Calculated properties

We ran r²SCAN + Landauer transport on the CsCl-type NiAl Σ3 (111)[1-10] symmetric tilt boundary with Si replacing Al (7.04 solute atoms per nm²) (remark: this method missed its lab check on pure metals' clean boundaries; may not be converged) and found that its specific resistance added to the clean boundary's is 0.213 fΩ m², its specific resistance is 0.913 fΩ m², its mean electron reflection probability is 49.6 % and its Landauer conductance per area is 0.5438 ×10¹⁵ S/m².
We ran LAK + Landauer transport on interstitial S at the asymmetric 52.2° grain boundary (3 -4 0)/(2 -11 10) (Σ75) in bcc Mo (site ranked 1 of 93 from the most stable by a learned potential, 0.67 solute atoms per nm²) (remark: the same calculation in r2SCAN missed its lab check on pure metals' clean boundaries) and found that its specific resistance added to the clean boundary's is 0.021 fΩ m², its specific resistance is 1.02 fΩ m², its mean electron reflection probability (incident from the (3 -4 0) grain) is 54.0 %, its mean electron reflection probability (incident from the (2 -11 10) grain) is 53.3 % and its Landauer conductance per area is 0.5264 ×10¹⁵ S/m².